The (11-20) surface of Zn4S3Te (space group R3m) (5.9 Å film) was studied in HSE06 hybrid DFT, where its avg. NN distance r_NN equals 2.332 Å, its slab thickness between the outermost nuclei equals 4.824 Å and its closest atom–atom distance equals 2.264 Å.